First-principles data

crystal & symmetry & case & theory & lowest optical phonon at the zone centre (negative if imaginary) [cm⁻¹] \\
\hline
La6InAgZn4 & I4/mmm & +1.2% uniaxial strain along [001] & PBEsol & 26.91 \\